Calculated properties

With DFT (LDA), we obtain for a (001) film of Mg2ZnO3 (about 13 Å thick ({100} on the underlying cubic axes), with Cu for the outermost Zn) an E_vac − E_F of 5.76 eV.